* Cd2MgS2Se (space group P1, no. 1): HSE06 (remark: without LO-TO splitting) highest zone-center phonon frequency 296 cm⁻¹
* SrIn2O4 (space group Pnma): PBEsol (remark: without LO-TO splitting) highest zone-center phonon frequency 586 cm⁻¹